YFe0.75Ti0.25O3 in Pnma, no. 62, random solid solution by r2SCAN+U -> atomic volume 11.4 Å3/atom
Li4WO5 in P-1, no. 2, vacancy on the O sublattice (V_O), site 2i at 0.28 0.01 0.25 by r2SCAN with HSE06 band edges (remark: further charges may be stable) -> no. of unpaired electrons for defect charge +2 0.00, no. of unpaired electrons for defect charge +1 1, no. of unpaired electrons for defect charge 0 0.00
(100)-oriented Sc2Pd2In surface in P4/mbm, no. 127, Pd termination above Sc by r²SCAN -> work function φ 3.94 eV
(01-15)-oriented rhombohedral Al4C3 surface, Al termination above Al and C by r²SCAN -> calculated energy gap at the surface 0.49 eV
MgAl2SiN4 in I-42m, C on N's site by DD-RSH-CAM -> (3+/2+) level relative to the valence band maximum 0.19 eV, (3+/2+) level's depth below the conduction band minimum 5.31 eV, (2+/+) level relative to the valence band maximum 1.01 eV, (2+/+) level's depth below the conduction band minimum 4.49 eV, (+/0) level relative to the valence band maximum 1.43 eV, (+/0) level's depth below the conduction band minimum 4.07 eV
ilmenite-type ZnGeO3, neutral vacancy on the O sublattice (V_O), O-rich by r²SCAN -> unrelaxed defect formation energy 5.27 eV, change in net magnetic moment 0.0 μ_B
(010)-oriented SrIrO4 surface in Pbcm, no. 57, half a layer of O termination above Sr by r²SCAN -> work function φ 4.61 eV
(111)-oriented Heusler Ni2MnAl surface, half a layer of Mn termination above Ni by r²SCAN -> specific surface energy 2.32 J/m²